First-principles data

Formula  Symmetry  Theory  Result
BaPbFeO₃Br  C2/m, monoclinic  a learned potential, which relaxed it where DFT didn't  V (MLIP-relaxed) 18.00 Å³ per atom; E_form (relaxed and evaluated with an ML potential) -1.885 eV per atom; ML-potential energy above competing phases at the potential's own optimised structure 98 meV per atom
GdPdAuIn  P4/nmm, tetragonal  DFT (r2SCAN)  magnetic moment per atom 1.83 μB per atom
Li7Pd6Pb5  P-62m  DFT (r2SCAN)  ρ 8.76 g/cm^3; crystal binding energy relative to isolated atoms 3.16 eV per atom; DOS at E_F 0.32 per eV per atom
KMnHO  Cc, monoclinic  r2SCAN+rVV10  theoretical E_gap 2.07 eV
Na₂FeF₆  P-31m, trigonal  r2SCAN+U  volume 12.6 Å³ per atom
Mn₄NBr₅  I4₁/a, tetragonal  r2SCAN+U+rVV10  maximum on-site magnetic moment 3.89 μB; μ_0M_s 0.00 T; energy change from FM to the most stable non-FM ordering -122 meV per magnetic atom
AgSnTe₂  I4₁/amd, tetragonal  DFT (PBE)  ΔH_f -0.14 eV per atom
Er₇Ni₂Te₂  Imm2, orthorhombic  DFT (PBE)  ΔH_f -0.68 eV per atom